Simulation summary

- α-cristobalite SiO2(101) with 4.9 single silanols per nm², reaction O-H* + SnMe4 → O-SnMe3* + CH4 (first ligand exchange), 1.63 nm² cell: r2SCAN+rVV10 H-C distance at the transition state (a bond that the reaction forms) 1.27 Å, Sn-O distance at the transition state (a bond that the reaction forms) 2.77 Å, O-H distance at the transition state (a bond that the reaction breaks) 1.40 Å, Sn-C distance at the transition state (a bond that the reaction breaks) 2.39 Å, lower bound on the transition state's imaginary frequency 709 cm-1